Relaxed structures from a DFT study of Br on As's site in InAl3As4 (P-43m)

They can include metastable forms and reference structures, such as a clean host or a free molecule. Learned potentials proposed many of the starting structures, and made any amorphous part.

A periodic cell (Al36As47BrIn12, charge -1, atomic moments summing to 0.3 μB), relaxed in r2SCAN:
96
Lattice="5.7807 11.5614 5.7807 5.7807 5.7807 -11.5614 -5.7807 11.5614 -5.7807" pbc="T T T"
Br 1.331 19.843 -16.005
As 4.28 24.626 -13.059
As 1.471 15.718 -13.018
In 0.018 17.326 -11.585
Al 2.871 20.169 -11.626
In 0.053 11.516 -11.543
In 5.771 11.561 -11.548
Al 2.902 14.404 -11.536
As 4.127 10.168 -10.074
As -1.514 15.833 -10.103
As 4.291 15.835 -10.079
As 1.512 18.825 -10.062
As 4.275 21.55 -10.104
As 1.448 13.12 -10.033
Al 2.794 11.626 -8.662
Al 8.664 11.575 -8.66
Al 5.797 14.465 -8.673
Al 2.903 17.313 -8.678
Al 0.003 20.224 -8.682
Al 5.799 20.2 -8.69
Al 2.893 23.049 -8.689
Al 5.588 8.969 -8.553
Al -0.07 14.494 -8.623
Al 8.771 17.375 -8.567
Al 5.725 25.926 -8.626
As 4.3 7.288 -7.316
As 1.487 10.048 -7.296
As -1.51 12.983 -7.311
As 4.259 13.089 -7.301
As 1.516 15.84 -7.278
As 7.308 15.834 -7.279
As 4.282 18.828 -7.3
As 1.504 21.584 -7.283
As 7.316 21.56 -7.288
As 4.257 24.521 -7.263
As 7.264 10.136 -7.212
Al -2.297 15.105 -6.42
Al 2.902 8.68 -5.815
In -0.002 11.534 -5.759
Al 2.886 14.446 -5.778
Al 8.698 14.461 -5.77
In 5.792 17.332 -5.776
In 0.044 17.396 -5.787
Al 8.754 20.145 -5.826
Al 2.917 20.212 -5.781
Al 2.892 25.96 -5.782
In 0.021 5.724 -5.736
In 5.761 11.639 -5.725
In -5.114 11.3 -5.129
As 1.546 7.295 -4.319
As -1.445 9.931 -4.316
As 4.277 10.054 -4.285
As 1.501 13.051 -4.27
As 4.288 15.808 -4.28
As -1.458 15.907 -4.258
As 7.319 18.831 -4.284
As 4.307 21.578 -4.281
As 7.321 13.081 -4.238
As 10.077 15.814 -4.246
As 1.545 18.863 -4.247
Al -3.125 11.271 -3.139
Al 2.916 5.793 -2.939
Al 0.045 8.62 -2.891
Al 2.889 11.538 -2.888
Al -0.06 14.398 -2.908
Al 5.793 14.444 -2.868
Al 2.878 17.278 -2.896
Al 8.683 17.316 -2.896
Al 0.01 20.232 -2.869
Al 5.791 20.179 -2.893
Al 2.886 23.06 -2.911
As -1.698 12.962 -1.707
As 1.43 4.371 -1.635
As -1.504 7.273 -1.519
As 4.271 7.309 -1.518
As 1.491 10.058 -1.497
As 4.276 13.049 -1.509
As 1.474 15.773 -1.512
As 7.307 15.816 -1.489
As 4.307 18.743 -1.526
As 1.531 21.585 -1.497
In -0.078 11.604 -0.084
Al 2.937 20.146 -0.062
Al 2.903 8.692 0.008
In 5.79 11.545 0.005
Al 2.88 14.419 0.009
In 0.006 17.317 -0.003
As 1.512 7.293 1.5
As 4.284 10.058 1.531
As 1.518 13.012 1.508
As 7.284 13.042 1.528
As 4.275 15.776 1.528
As 1.511 18.831 1.506
Al 2.894 17.306 2.889
Al 5.732 14.348 2.962
As 4.508 12.871 4.508

A periodic cell (Al36As47BrIn12, charge +1, atomic moments summing to 0.2 μB), relaxed in r2SCAN:
96
Lattice="5.7807 11.5614 5.7807 5.7807 5.7807 -11.5614 -5.7807 11.5614 -5.7807" pbc="T T T"
Br 1.521 18.831 -15.817
Al 2.897 11.542 -14.438
Al 3.037 17.166 -14.296
As 4.263 13.074 -13.069
As 4.269 18.865 -13.068
As 4.27 24.631 -13.068
As 1.482 15.818 -13.032
In -0.001 11.572 -11.555
In 5.781 11.597 -11.551
Al -2.88 14.456 -11.557
In 5.787 17.337 -11.552
In 5.776 23.118 -11.564
Al 2.903 14.438 -11.541
In -0.01 17.345 -11.525
Al 2.877 20.221 -11.538
As 4.251 10.089 -10.072
As 4.283 15.84 -10.051
As 7.287 18.851 -10.051
As 4.275 21.614 -10.058
As 1.508 13.071 -10.049
As 7.293 13.083 -10.043
As -1.512 15.835 -10.036
As 1.506 18.841 -10.035
As 7.29 24.608 -10.044
Al -0.007 8.675 -8.656
Al 2.878 11.573 -8.657
Al 8.662 11.566 -8.673
Al 0.017 14.459 -8.676
Al 5.782 14.456 -8.656
Al 2.897 17.331 -8.658
Al 8.662 17.334 -8.676
Al 0.002 20.235 -8.66
Al 5.778 20.228 -8.669
Al 2.887 23.107 -8.667
Al 5.794 25.982 -8.659
Al 5.589 8.816 -8.502
As 1.511 10.054 -7.284
As 7.288 10.057 -7.274
As -1.472 13.047 -7.32
As 4.269 13.075 -7.285
As 1.503 15.838 -7.277
As 7.286 15.845 -7.273
As 4.271 18.853 -7.289
As 10.03 18.901 -7.305
As 1.505 21.616 -7.274
As 7.275 21.618 -7.279
As 4.266 24.627 -7.291
As 4.235 7.266 -7.248
Al -2.728 14.598 -5.964
In 11.357 17.146 -5.98
In 0.003 5.788 -5.774
Al 2.88 8.681 -5.758
In 0.028 11.568 -5.777
In 5.769 11.576 -5.77
Al 8.656 14.438 -5.776
Al 2.895 14.456 -5.775
In 5.772 17.35 -5.777
In 0.008 17.358 -5.788
Al 2.894 20.23 -5.776
Al 8.64 20.239 -5.76
As 1.506 7.292 -4.267
As -1.475 10.037 -4.288
As 4.284 10.056 -4.272
As 1.523 13.064 -4.266
As 7.288 13.064 -4.259
As -1.497 15.841 -4.267
As 4.282 15.833 -4.273
As 1.517 18.846 -4.266
As 7.277 18.85 -4.26
As 4.282 21.616 -4.276
As 10.041 15.816 -4.231
Al 2.893 5.794 -2.894
Al 0.014 8.654 -2.867
Al 2.899 11.549 -2.879
Al 0.02 14.443 -2.896
Al 5.782 14.452 -2.881
Al 2.895 17.329 -2.889
Al 8.644 17.344 -2.875
Al 0 20.22 -2.899
Al 2.899 23.124 -2.911
As 1.48 4.308 -1.522
As 4.273 7.291 -1.508
As 1.507 10.057 -1.493
As 4.27 13.07 -1.508
As 1.504 15.835 -1.502
As 7.284 15.834 -1.491
As 4.266 18.848 -1.503
As 1.547 21.595 -1.514
Al 2.9 8.672 0.004
In 5.78 11.568 -0.004
Al 2.89 14.445 0.001
Al 2.895 20.201 0.024
As 4.283 10.062 1.508
As 7.295 13.069 1.505
As 4.274 15.838 1.499
Al 5.792 14.458 2.866

A periodic cell (Al18As23BrIn6, charge -1, atomic moments summing to 0.4 μB), relaxed in r2SCAN:
48
Lattice="-5.7807 -5.7807 5.7807 -5.7807 5.7807 5.7807 -5.7807 0 -11.5614" pbc="T T T"
As -7.211 1.44 -7.353
Al -8.507 -2.506 -6.012
Al -8.637 2.807 -5.855
In -5.624 0.021 -5.799
In -11.026 5.522 -5.263
Br -10.231 -3.264 -4.427
As -7.217 -1.385 -4.282
As -10.084 1.516 -4.283
Al -5.856 -2.935 -2.869
Al -8.692 0.044 -2.883
Al -11.674 2.81 -2.852
Al -5.742 2.817 -2.879
Al -2.783 0.004 -2.776
Al -11.822 -2.51 -2.696
As -7.497 -4.396 -1.703
As -4.306 -1.535 -1.529
As -7.271 1.474 -1.467
As -10.1 4.106 -1.469
As -10.077 -1.399 -1.417
As -13.194 1.453 -1.438
Al -8.673 -2.939 -0.052
In -5.778 -0.071 0.019
Al -8.682 2.831 0.048
In -11.636 0.023 0.119
As -4.301 1.521 1.444
As -9.954 -4.303 1.549
As -13.045 -1.659 1.496
As -7.321 -1.556 1.508
As -7.298 4.275 1.489
As -10.083 1.491 1.568
Al -14.777 -0.264 2.598
Al -2.878 0.03 2.747
Al -8.71 -0.053 2.894
Al -5.817 2.859 2.85
Al -5.857 -2.952 2.952
As -4.32 -1.368 4.134
As -7.337 1.492 4.247
As -4.287 4.156 4.229
As -10.062 -1.55 4.286
As -7.079 -4.442 4.52
Al -8.629 -2.949 5.74
In -11.658 0.024 5.662
In -5.802 0.035 5.763
Al -8.736 2.856 5.769
As -7.437 -1.353 7.262
As -10.178 1.517 7.26
As -7.337 4.182 7.272
Al -8.865 0.033 8.679

A periodic cell (Al18As23BrIn6, charge +2), relaxed in HSE06:
48
Lattice="-5.7807 -5.7807 5.7807 -5.7807 5.7807 5.7807 -5.7807 0 -11.5614" pbc="T T T"
As -7.309 -1.521 -10.016
As -7.302 1.479 -7.261
Al -8.505 -2.727 -5.946
In -5.761 0.01 -5.755
Al -8.681 2.882 -5.759
Br -10.054 -4.256 -4.281
As -7.274 -1.505 -4.254
As -10.056 1.498 -4.278
Al -8.666 0.022 -2.895
Al -2.901 -0.004 -2.9
Al -11.537 2.884 -2.904
Al -5.769 2.88 -2.873
Al -11.729 -2.727 -2.734
As -7.271 -4.254 -1.498
As -15.792 -1.523 -1.53
As -10.026 -1.509 -1.509
As -4.272 -1.503 -1.509
As -13.037 1.479 -1.522
As -7.284 1.505 -1.506
As -10.074 4.262 -1.481
Al -8.671 -2.902 0.024
In -11.517 0.012 0.009
In -5.789 -0.013 -0.015
Al -8.646 2.882 0.014
As -10.056 -4.272 1.513
As -13.031 -1.518 1.474
As -7.287 -1.503 1.5
As -10.031 1.501 1.506
As -4.296 1.502 1.491
As -7.282 4.289 1.505
Al -5.78 -2.891 2.857
Al -8.657 -0.003 2.895
Al -2.919 0.027 2.874
Al -11.525 2.876 2.882
Al -5.79 2.883 2.871
Al -14.271 -0.166 3.058
As -7.309 -4.232 4.258
As -10.052 -1.5 4.269
As -4.304 -1.488 4.258
As -7.284 1.515 4.274
In -5.987 5.576 5.571
Al -8.708 -2.89 5.788
In -11.55 -0.015 5.78
In -5.783 0.029 5.773
Al -8.684 2.882 5.768
As -7.305 -1.481 7.255
As -10.066 1.511 7.27
Al -8.686 0.029 8.645

A periodic cell (Al18As23BrIn6, charge +1, net moment 1 μB), relaxed in HSE06:
48
Lattice="-5.7807 -5.7807 5.7807 -5.7807 5.7807 5.7807 -5.7807 0 -11.5614" pbc="T T T"
As -7.313 -1.529 -10.009
As -7.298 1.484 -7.258
Al -8.495 -2.698 -5.963
In -5.761 -0.005 -5.768
Al -8.669 2.887 -5.763
Br -10.053 -4.251 -4.281
As -7.267 -1.499 -4.252
As -10.054 1.495 -4.279
Al -8.667 0.018 -2.895
Al -2.893 0.001 -2.896
Al -11.537 2.888 -2.894
Al -5.763 2.874 -2.875
Al -11.747 -2.697 -2.724
As -7.283 -4.27 -1.51
As -15.789 -1.526 -1.531
As -10.026 -1.505 -1.503
As -4.272 -1.501 -1.507
As -13.035 1.487 -1.523
As -7.283 1.505 -1.504
As -10.057 4.255 -1.481
Al -8.668 -2.907 0.017
In -11.534 -0.002 0.002
In -5.78 -0.002 -0.009
Al -8.646 2.877 0.019
As -10.052 -4.277 1.506
As -13.028 -1.528 1.485
As -7.288 -1.498 1.497
As -10.044 1.498 1.507
As -4.287 1.505 1.496
As -7.278 4.289 1.507
Al -5.789 -2.891 2.86
Al -8.659 0.007 2.896
Al -2.906 0.019 2.883
Al -11.533 2.872 2.888
Al -5.786 2.89 2.879
Al -14.309 -0.157 3.014
As -4.304 -1.482 4.243
As -7.301 -4.245 4.267
As -10.05 -1.498 4.269
As -7.28 1.516 4.278
In -5.989 5.546 5.574
Al -8.704 -2.891 5.783
In -11.553 -0.007 5.778
In -5.783 0.011 5.773
Al -8.681 2.888 5.772
As -7.32 -1.474 7.255
As -10.069 1.513 7.278
Al -8.682 0.024 8.654

A periodic cell (Al18As23BrIn6), relaxed in HSE06:
48
Lattice="-5.7807 -5.7807 5.7807 -5.7807 5.7807 5.7807 -5.7807 0 -11.5614" pbc="T T T"
As -7.172 1.455 -7.335
As -10.031 4.213 -7.305
Al -8.492 -2.499 -6.006
In -5.613 0.042 -5.755
Al -8.599 2.821 -5.848
In -10.949 5.427 -5.17
Br -10.21 -3.339 -4.437
As -7.212 -1.378 -4.269
As -10.06 1.542 -4.277
Al -5.84 -2.916 -2.875
Al -8.669 0.067 -2.876
Al -5.705 2.825 -2.853
Al -11.648 2.822 -2.834
Al -11.781 -2.508 -2.702
Al -2.74 0.015 -2.742
As -7.49 -4.389 -1.708
As -4.287 -1.52 -1.519
As -7.248 1.488 -1.452
As -10.042 -1.4 -1.419
As -13.169 1.464 -1.434
As -10.087 4.127 -1.436
Al -8.65 -2.936 -0.035
In -5.746 -0.043 0.039
In -11.596 0.038 0.104
Al -8.648 2.845 0.068
As -12.986 -1.654 1.491
As -7.287 -1.55 1.507
As -4.26 1.554 1.462
As -7.278 4.289 1.517
As -9.913 -4.297 1.583
As -10.065 1.505 1.572
Al -14.71 -0.332 2.631
Al -2.855 0.059 2.778
Al -8.677 -0.044 2.892
Al -5.788 2.884 2.879
Al -5.846 -2.959 2.959
As -4.304 -1.368 4.135
As -10.029 -1.529 4.3
As -7.301 1.497 4.253
As -7.015 -4.455 4.555
Al -8.581 -2.938 5.74
In -11.664 -0.001 5.668
In -5.772 0.043 5.772
Al -8.704 2.866 5.76
As -10.182 1.519 7.226
As -7.401 -1.35 7.266
As -7.312 4.211 7.289
Al -8.83 0.062 8.656

A periodic cell (Al18As23BrIn6, charge -1, net moment 1 μB), relaxed in HSE06:
48
Lattice="-5.7807 -5.7807 5.7807 -5.7807 5.7807 5.7807 -5.7807 0 -11.5614" pbc="T T T"
As -7.184 1.457 -7.324
As -10.061 4.226 -7.27
Al -8.092 -2.209 -6.401
In -11.551 0.024 -5.758
Al -8.605 2.821 -5.846
In -5.665 0.007 -5.737
In -10.925 5.493 -5.123
Br -10.222 -3.284 -4.451
As -10.059 1.549 -4.268
As -7.246 -1.416 -4.229
Al -5.845 -2.913 -2.862
Al -8.682 0.053 -2.872
Al -5.718 2.817 -2.851
Al -11.747 -2.578 -2.765
Al -11.676 2.833 -2.802
Al -2.763 0.022 -2.744
As -7.487 -4.389 -1.686
As -4.291 -1.523 -1.503
As -13.153 1.395 -1.466
As -10.059 -1.419 -1.43
As -7.254 1.476 -1.442
As -10.082 4.131 -1.423
Al -8.674 -2.932 -0.037
In -11.595 0.011 0.098
In -5.745 -0.036 0.062
Al -8.648 2.844 0.074
As -13 -1.652 1.506
As -7.306 -1.555 1.503
As -4.25 1.549 1.487
As -7.283 4.286 1.533
As -9.935 -4.3 1.576
As -10.075 1.501 1.573
Al -14.704 -0.305 2.656
Al -2.862 0.012 2.831
Al -8.684 -0.042 2.898
Al -5.789 2.879 2.896
Al -5.876 -2.968 2.957
As -4.365 -1.397 4.138
As -10.044 -1.532 4.3
As -7.301 1.484 4.268
As -7.042 -4.463 4.55
Al -8.595 -2.943 5.739
In -11.662 -0.001 5.687
Al -8.694 2.869 5.768
As -10.177 1.518 7.239
As -7.417 -1.377 7.265
As -7.301 4.224 7.282
Al -8.833 0.025 8.656

A periodic cell (Al18As23BrIn6, charge -2), relaxed in HSE06:
48
Lattice="-5.7807 -5.7807 5.7807 -5.7807 5.7807 5.7807 -5.7807 0 -11.5614" pbc="T T T"
Al -8.58 -0.071 -8.663
As -7.183 1.487 -7.307
As -10.064 4.201 -7.275
Al -7.934 -2.062 -6.571
Al -8.625 2.804 -5.816
In -11.519 0.042 -5.741
In -5.687 -0.018 -5.748
In -10.891 5.484 -5.12
Br -10.261 -3.305 -4.417
As -7.293 -1.431 -4.236
As -10.11 1.606 -4.207
Al -5.862 -2.892 -2.884
Al -8.685 0.074 -2.893
Al -11.766 -2.549 -2.756
Al -2.769 0.025 -2.752
Al -5.712 2.808 -2.847
Al -11.814 2.96 -2.677
As -7.476 -4.386 -1.688
As -4.299 -1.526 -1.52
As -10.043 -1.409 -1.447
As -13.22 1.362 -1.427
As -7.241 1.466 -1.435
As -10.037 4.142 -1.412
Al -8.685 -2.934 -0.048
In -11.602 0.004 0.068
In -5.724 -0.034 0.078
Al -8.628 2.837 0.08
As -12.981 -1.662 1.504
As -7.313 -1.562 1.489
As -4.212 1.511 1.525
As -7.269 4.282 1.538
As -9.943 -4.307 1.566
As -10.086 1.499 1.564
Al -14.675 -0.311 2.655
Al -8.69 -0.048 2.887
Al -5.779 2.853 2.89
Al -5.889 -2.963 2.957
As -4.389 -1.434 4.167
As -10.043 -1.538 4.303
As -7.3 1.463 4.257
As -7.051 -4.471 4.538
Al -8.601 -2.961 5.748
In -11.655 0.006 5.691
Al -8.701 2.855 5.733
As -7.42 -1.373 7.238
As -10.17 1.52 7.247
As -7.302 4.23 7.201
Al -8.824 -0.002 8.659

A periodic cell (Al18As23BrIn6, charge +1, net moment 1 μB), relaxed in HSE06:
48
Lattice="-5.7807 -5.7807 5.7807 -5.7807 5.7807 5.7807 -5.7807 0 -11.5614" pbc="T T T"
As -7.302 1.474 -7.288
Al -8.489 -2.69 -5.943
In -5.737 0.046 -5.772
Al -8.704 2.885 -5.807
As -7.244 -1.459 -4.266
As -10.066 1.51 -4.289
Br -9.885 -4.018 -4.094
Al -8.676 0.035 -2.904
Al -2.879 -0.008 -2.885
Al -11.588 2.886 -2.93
Al -5.781 2.883 -2.891
Al -11.725 -2.688 -2.709
As -7.26 -4.268 -1.485
As -10.033 -1.464 -1.474
As -4.278 -1.512 -1.522
As -13.064 1.476 -1.519
As -7.288 1.506 -1.51
As -10.095 4.265 -1.513
Al -8.664 -2.892 0.021
In -11.539 0.04 0.03
In -5.783 -0.021 -0.024
Al -8.672 2.884 -0.01
As -10.036 -4.26 1.517
As -13.059 -1.519 1.461
As -7.278 -1.508 1.504
As -10.037 1.514 1.519
As -4.298 1.489 1.478
As -7.306 4.269 1.489
Al -2.917 -0.009 2.844
Al -5.802 -2.932 2.876
Al -8.666 -0.017 2.892
Al -11.541 2.883 2.882
Al -5.808 2.868 2.854
Al -14.296 -0.139 3.035
As -4.313 -1.497 4.25
As -4.275 4.221 4.204
As -7.277 -4.306 4.282
As -10.054 -1.519 4.267
As -7.298 1.499 4.261
In -5.808 5.652 5.734
Al -8.683 -2.932 5.759
In -11.545 -0.035 5.795
In -5.787 0.021 5.766
Al -8.695 2.871 5.758
As -7.306 -1.492 7.243
As -10.067 1.491 7.274
As -7.344 4.234 7.279
Al -8.706 -0.012 8.648

A periodic cell (Al18As23BrIn6, charge -4), relaxed in HSE06:
48
Lattice="-5.7807 -5.7807 5.7807 -5.7807 5.7807 5.7807 -5.7807 0 -11.5614" pbc="T T T"
As -7.08 -1.259 -10.217
As -7.388 1.468 -7.272
Al -8.948 -3.085 -6.028
In -5.864 -0.09 -5.791
Al -8.765 2.914 -5.85
In -11.245 -4.518 -5.438
As -7.448 -1.67 -4.394
As -10.072 1.503 -4.268
Br -9.264 -4.89 -3.469
Al -11.842 -3.069 -3.162
Al -11.676 2.898 -2.975
Al -5.803 -2.859 -2.914
Al -8.732 -0.146 -2.946
Al -2.851 0.02 -2.904
Al -5.813 2.849 -2.914
As -10.199 -1.669 -1.673
As -13.036 1.446 -1.551
As -7.332 1.407 -1.584
As -4.241 -1.475 -1.534
As -10.208 4.091 -1.456
As -7.067 -4.169 -1.299
As -16.009 -1.288 -1.282
Al -8.711 -2.875 -0.073
Al -8.58 2.948 -0.085
In -11.515 -0.067 -0.04
In -5.785 0.009 -0.027
As -12.991 -1.671 1.375
As -10.055 -4.335 1.461
As -7.385 -1.42 1.456
As -10.034 1.533 1.467
As -4.299 1.592 1.469
As -7.237 4.275 1.547
Al -2.856 0.026 2.75
Al -5.87 -2.781 2.838
Al -8.71 0.068 2.903
Al -5.714 2.992 3.01
Al -13.759 -0.715 3.608
As -4.325 -1.365 4.131
As -7.32 -4.188 4.228
As -10.124 -1.461 4.226
As -7.306 1.573 4.289
Al -8.72 -2.812 5.7
In -5.806 0.034 5.775
Al -8.573 3.035 5.842
In -11.43 0.034 5.926
As -7.462 -1.37 7.247
As -9.986 1.66 7.377
Al -8.789 0.022 8.771

A periodic cell (Al18As23BrIn6, charge -3, net moment 1 μB), relaxed in HSE06:
48
Lattice="-5.7807 -5.7807 5.7807 -5.7807 5.7807 5.7807 -5.7807 0 -11.5614" pbc="T T T"
As -7.062 -1.25 -10.204
As -7.373 1.493 -7.27
Al -8.989 -3.096 -6.033
In -5.872 -0.088 -5.801
Al -8.764 2.929 -5.836
In -11.306 -4.569 -5.501
As -7.448 -1.67 -4.393
As -10.064 1.508 -4.275
Br -9.317 -4.786 -3.491
Al -11.848 -3.078 -3.208
Al -11.609 2.931 -2.968
Al -5.827 -2.882 -2.909
Al -8.723 -0.119 -2.945
Al -2.865 -0.016 -2.917
Al -5.772 2.813 -2.932
Al -14.537 0.041 -2.781
As -10.194 -1.667 -1.688
As -7.322 1.434 -1.56
As -4.262 -1.494 -1.527
As -13.014 1.499 -1.541
As -10.101 4.115 -1.412
As -7.069 -4.237 -1.28
As -15.997 -1.272 -1.286
Al -8.731 -2.895 -0.08
In -11.534 -0.075 -0.069
In -5.768 0.027 -0.017
Al -8.643 2.83 0.025
As -10.058 -4.361 1.449
As -12.983 -1.65 1.425
As -7.383 -1.431 1.425
As -10.081 1.467 1.509
As -4.284 1.592 1.482
As -7.235 4.256 1.518
Al -5.876 -2.778 2.832
Al -2.847 0.03 2.769
Al -8.693 0.034 2.914
Al -5.708 2.991 3.005
Al -13.824 -0.57 3.506
As -4.335 -1.361 4.131
As -7.354 -4.19 4.188
As -10.128 -1.474 4.235
As -7.303 1.571 4.282
Al -8.718 -2.821 5.704
In -5.808 0.039 5.775
Al -8.559 3.038 5.84
In -11.381 0.031 5.963
As -7.463 -1.361 7.241
As -9.968 1.672 7.392

A periodic cell (Al18As23BrIn6, charge -2), relaxed in HSE06 with forces of up to 0.10 eV/Å left:
48
Lattice="-5.7807 -5.7807 5.7807 -5.7807 5.7807 5.7807 -5.7807 0 -11.5614" pbc="T T T"
As -7.191 1.441 -7.334
Al -8.076 -2.22 -6.41
Al -8.611 2.823 -5.851
In -5.64 -0.003 -5.771
In -11.555 0.015 -5.745
Br -10.2 -3.149 -4.435
As -10.048 1.544 -4.263
As -7.213 -1.422 -4.234
Al -8.678 0.03 -2.879
Al -5.725 2.82 -2.873
Al -5.827 -2.92 -2.834
Al -2.758 0.023 -2.762
Al -11.677 2.83 -2.805
Al -11.746 -2.574 -2.746
As -7.454 -4.377 -1.655
As -4.267 -1.524 -1.507
As -13.138 1.374 -1.453
As -7.259 1.478 -1.462
As -10.053 4.122 -1.456
As -10.049 -1.421 -1.407
Al -8.646 -2.931 -0.027
In -5.75 -0.045 0.036
In -11.604 -0.015 0.139
Al -8.66 2.832 0.064
In -16.775 -0.162 0.586
As -13.047 -1.652 1.542
As -7.299 -1.542 1.515
As -4.251 1.521 1.469
As -7.282 4.266 1.525
As -9.936 -4.303 1.558
As -10.067 1.493 1.591
Al -14.753 -0.187 2.623
Al -2.856 -0.02 2.809
Al -8.686 -0.049 2.918
Al -5.784 2.852 2.881
Al -5.87 -2.965 2.96
As -4.362 -1.397 4.143
As -10.064 -1.531 4.31
As -7.307 1.481 4.277
As -4.31 4.186 4.279
As -7.06 -4.458 4.529
Al -8.609 -2.953 5.728
In -11.656 0.026 5.712
Al -8.702 2.854 5.793
As -7.432 -1.391 7.27
As -10.153 1.507 7.284
As -7.304 4.191 7.267
Al -8.834 -0.004 8.694

A periodic cell (Al18As23BrIn6, charge +2), relaxed in DD-RSH-CAM:
48
Lattice="-5.7807 -5.7807 5.7807 -5.7807 5.7807 5.7807 -5.7807 0 -11.5614" pbc="T T T"
As -7.31 -1.519 -10.007
As -7.3 1.468 -7.261
Al -8.514 -2.736 -5.939
Al -8.678 2.882 -5.766
In -5.763 0.006 -5.745
Br -10.064 -4.256 -4.287
As -10.052 1.503 -4.278
As -7.279 -1.513 -4.244
Al -8.664 0.024 -2.895
Al -2.899 -0.006 -2.894
Al -11.538 2.882 -2.901
Al -5.772 2.887 -2.87
Al -11.722 -2.736 -2.74
As -7.272 -4.243 -1.503
As -15.789 -1.517 -1.531
As -10.013 -1.518 -1.517
As -4.272 -1.503 -1.505
As -13.036 1.472 -1.521
As -7.284 1.509 -1.507
As -10.077 4.265 -1.483
Al -8.673 -2.907 0.028
In -11.507 0.005 0.002
In -5.792 -0.012 -0.015
Al -8.646 2.887 0.01
As -10.057 -4.271 1.525
As -13.03 -1.518 1.467
As -7.287 -1.507 1.499
As -10.024 1.499 1.505
As -4.3 1.5 1.493
As -7.283 4.289 1.507
Al -5.78 -2.894 2.855
Al -8.654 -0.007 2.895
Al -2.925 0.024 2.879
Al -11.518 2.875 2.881
Al -5.788 2.889 2.873
Al -14.277 -0.158 3.05
As -7.31 -4.228 4.257
As -10.051 -1.499 4.27
As -4.315 -1.489 4.262
As -7.288 1.522 4.268
In -5.982 5.588 5.578
Al -8.712 -2.893 5.789
In -11.555 -0.014 5.775
In -5.788 0.041 5.771
Al -8.68 2.887 5.772
As -7.301 -1.484 7.247
As -10.064 1.51 7.269
Al -8.68 0.026 8.64

A periodic cell (Al18As23BrIn6), relaxed in DD-RSH-CAM:
48
Lattice="-5.7807 -5.7807 5.7807 -5.7807 5.7807 5.7807 -5.7807 0 -11.5614" pbc="T T T"
As -7.171 1.454 -7.336
As -10.032 4.214 -7.305
Al -8.495 -2.5 -6.005
In -11.552 0.041 -5.788
In -5.61 0.041 -5.754
Al -8.599 2.822 -5.849
In -10.954 5.443 -5.176
Br -10.213 -3.337 -4.44
As -7.215 -1.38 -4.267
As -10.058 1.545 -4.276
Al -5.842 -2.916 -2.875
Al -8.669 0.068 -2.876
Al -5.703 2.823 -2.853
Al -11.649 2.823 -2.834
Al -11.779 -2.51 -2.705
Al -2.736 0.013 -2.739
As -7.494 -4.388 -1.712
As -4.285 -1.522 -1.521
As -7.249 1.488 -1.452
As -10.04 -1.402 -1.421
As -13.172 1.464 -1.435
As -10.084 4.125 -1.438
Al -8.65 -2.938 -0.036
In -5.745 -0.044 0.042
In -11.598 0.037 0.104
Al -8.649 2.844 0.069
As -12.988 -1.657 1.495
As -7.288 -1.554 1.51
As -4.258 1.557 1.464
As -7.279 4.288 1.518
As -9.907 -4.297 1.588
As -10.064 1.506 1.575
Al -14.71 -0.328 2.631
Al -2.854 0.059 2.777
Al -8.677 -0.044 2.892
Al -5.789 2.885 2.88
Al -5.846 -2.96 2.96
As -4.304 -1.37 4.132
As -10.026 -1.532 4.299
As -7.302 1.497 4.251
As -7.012 -4.457 4.559
Al -8.579 -2.938 5.741
In -11.665 -0.001 5.666
Al -8.703 2.866 5.758
As -10.182 1.521 7.226
As -7.403 -1.351 7.267
As -7.313 4.213 7.287
Al -8.832 0.062 8.656

A periodic cell (Al18As23BrIn6, charge -1, net moment 1 μB), relaxed in DD-RSH-CAM:
48
Lattice="-5.7807 -5.7807 5.7807 -5.7807 5.7807 5.7807 -5.7807 0 -11.5614" pbc="T T T"
As -7.183 1.456 -7.325
As -10.063 4.227 -7.269
Al -8.095 -2.211 -6.399
In -11.549 0.022 -5.756
Al -8.604 2.823 -5.848
In -5.662 0.006 -5.735
In -10.932 5.514 -5.129
Br -10.226 -3.278 -4.456
As -10.055 1.551 -4.268
As -7.25 -1.419 -4.228
Al -5.845 -2.913 -2.862
Al -8.682 0.053 -2.871
Al -5.717 2.815 -2.85
Al -11.746 -2.579 -2.767
Al -11.674 2.832 -2.805
Al -2.76 0.02 -2.74
As -7.491 -4.389 -1.69
As -4.289 -1.525 -1.506
As -13.156 1.396 -1.468
As -10.057 -1.421 -1.432
As -7.255 1.477 -1.442
As -10.08 4.128 -1.425
Al -8.674 -2.934 -0.038
In -11.597 0.01 0.099
In -5.744 -0.038 0.065
Al -8.648 2.843 0.075
As -13.002 -1.654 1.511
As -7.308 -1.559 1.506
As -4.248 1.553 1.489
As -7.284 4.285 1.534
As -9.929 -4.3 1.581
As -10.073 1.502 1.576
Al -14.706 -0.301 2.655
Al -2.862 0.013 2.829
Al -8.683 -0.043 2.898
Al -5.79 2.88 2.897
Al -5.875 -2.971 2.957
As -4.364 -1.398 4.134
As -10.04 -1.535 4.299
As -7.301 1.484 4.267
As -7.038 -4.466 4.555
Al -8.594 -2.944 5.74
In -11.663 -0.001 5.684
Al -8.693 2.869 5.767
As -10.176 1.52 7.239
As -7.42 -1.378 7.267
As -7.3 4.225 7.282
Al -8.836 0.025 8.656
